First-principles data

Ru3Rh (space group P63/mmc)
functional: vdW-DF2
density of states N(E) averaged over approximately EF ± 0.4 eV: 0.963 states/eV per atom

Nb2Co2In (space group P4/mbm), (101) surface, 5.6 Å film
functional: HISS
remark: doubtful: it includes the strain energy of another functional's geometry
specific surface energy: 2.17 J m⁻²

Ca2Ti2S5O (space group Fmm2)
functional: DFT (r2SCAN)
heat of formation: -1.99 eV atom⁻¹

PtF3 (space group P321)
functional: optB86b-vdW
theoretical VBM–CBM gap: 0.00 eV

Al4CuAg2Ir (space group P3m1, trigonal)
functional: DFT (PBEsol)
lowest ω_opt(Γ) (< 0 if imaginary): 40.13 1/cm

NbAs2 (space group C2/m)
functional: HISS+SOC
theoretical energy gap between occupied and unoccupied states: 0.020 eV

Pd3Sr2Ge (space group R-3m, rhombohedral), point defect Va_Pd×, 24-atom cell, from the pure elements
functional: hybrid DFT (HSE06)
remark: doubtful: it includes the strain energy of another functional's geometry
E_f: 1.74 eV

CoRu (space group P3m1, trigonal), point defect Mn_Co (site 1 of 5), 6.67% Mn
functional: DFT (r2SCAN)
density of states N(E) averaged over approximately EF ± 0.4 eV: 1.000 states/eV per atom
spin polarisation near the Fermi level: -18.72 %
total magnetization of the cell: 26.83 μB
maximum local spin moment: 3.432 μB

wolframite-type VFeO4 (space group P2/c, monoclinic)
functional: DFT (PBEsol)
remark: not the ground state
lowest ω_opt(Γ) (< 0 if imaginary): 116.0 1/cm

(100) Al2Ag2Sr surface (space group I4/mmm, tetragonal), 4.3 Å film
functional: DFT (r2SCAN)
mean nearest-neighbour distance: 2.723 Å
film thickness t from the outermost nuclear positions: 2.406 Å
shortest interatomic distance: 2.558 Å

Ir2Pt (space group I4/mmm), (100) surface, 8.2 Å film
functional: DFT (r2SCAN)
theoretical VBM–CBM gap: 0.00 eV

Nb5Ta2 (space group C2/m, monoclinic), point defect Ti_Nb (next to 9 Nb and 5 Ta), 1 in 20
functional: DFT (PBEsol)
substitutional energy: 0.08 eV

Cu7Ag, (100) thin film, about 7 Å thick, with Ni for the outermost Ag
functional: DFT (PBEsol)
theoretical VBM–CBM gap: 0.00 eV

(010) HfSr2Te4 surface (space group Pbam, orthorhombic), 13.1 Å film
functional: hybrid DFT (HSE06)
specific surface energy: 0.46 J m⁻²

ε-TaN (space group P-62m, hexagonal), point defect Cr_Ta (6-fold site), 16.7% Cr
functional: PBEsol+SOC
density of states N(E) averaged over approximately EF ± 0.4 eV: 0.348 states/eV per atom
total magnetization of the cell: 1.249 μB
maximum local spin moment: 1.419 μB
highest atom-resolved orbital moment mL in absolute value: 0.033 μB

BiInRb2Br6 (space group R3, rhombohedral)
functional: r²SCAN+D4
theoretical VBM–CBM gap: 1.96 eV

(10-10) CrNbSi surface (space group P-62m, hexagonal), 11.4 Å film
functional: HSEsol
remark: doubtful: it includes the strain energy of another functional's geometry
specific surface energy: 2.37 J m⁻²

CuZr4P (space group P4/mcc, tetragonal), point defect S_P, 1 in 4
functional: DFT (r2SCAN)
lattice parameter a: 6.472 Å
c-axis lattice parameter: 5.400 Å
avg. dopant–NN distance (10 neighbors): 2.780 Å
relative variation of the volume per atom: 0.021 %

(11-20) NbSrO3 surface (space group R-3c, rhombohedral), 8.5 Å film
functional: DFT-LDA
work function φ: 2.80 eV

(010) CoHfSi surface (space group Pnma, orthorhombic), 5.7 Å film
functional: DFT (PBEsol)
theoretical VBM–CBM gap: 0.00 eV

Ru2WNbTa2 (space group Cmmm, orthorhombic), point defect Nb_Ru×, 24-atom cell
functional: DFT (r2SCAN)
density of states N(E) averaged over approximately EF ± 0.4 eV: 0.473 states/eV per atom

Y3Sc3C2 (space group C2)
functional: PET-OMAD-S (machine-learned potential)
bulk modulus B: 59 GPa

Sn3TiS2Se6, nanosheet
functional: WC
theoretical energy gap between occupied and unoccupied states: 0.022 eV

W2Ta5Ti5 (space group C2/m, monoclinic)
functional: vdW-DF3-opt1
density of states N(E) averaged over approximately EF ± 0.4 eV: 1.387 states/eV per atom

Zr5Cu2Al (space group I4/mmm), (100) surface, 6.4 Å film
functional: hybrid DFT (HSE06)
theoretical VBM–CBM gap: 0.00 eV

(100) SnPtRuSc surface (space group I-4m2, tetragonal), 8.6 Å film
functional: hybrid DFT (HSE06)
work function φ: 3.93 eV

Ta5W2VC8 (space group Cm), neutral C vacancy (next to 3 Ta and 3 W), 48-atom cell, from the pure elements
functional: PET-MAD-S 1.6 (machine-learned potential)
E_f: -0.29 eV

(110) TlHgKTe surface (space group F-43m, cubic), 8.5 Å film
functional: PET-MAD-S 1.6 (machine-learned potential)
remark: doubtful: the cells may differ in a second way, such as a distortion that only some of them made, so their differences needn't come from the stated change
specific surface energy: 0.20 J m⁻²

Al6Au3Co (space group P3m1, trigonal), point defect Cu_Au (next to 7 Al), 1 in 12
functional: DFT (PBEsol)
substitutional energy: 0.47 eV

ZrTeS4 (space group Pmn2_1, orthorhombic), point defect As_S (site 1 of 4), 1 in 16
functional: PET-OMat-S+D3(BJ) (machine-learned potential)
substitutional energy: 2.06 eV

PtNiV3 (space group Cmcm, orthorhombic)
functional: DFT (r2SCAN)
mean Pt–neighbor distance (12 nearest neighbors): 2.629 Å

Pd8Ga2Ge (space group Immm), neutral Pd vacancy (next to 2 Ga, 2 Ge and 7 Pd), 33-atom cell
functional: DFT (PBEsol)
density of states N(E) averaged over approximately EF ± 0.4 eV: 0.425 states/eV per atom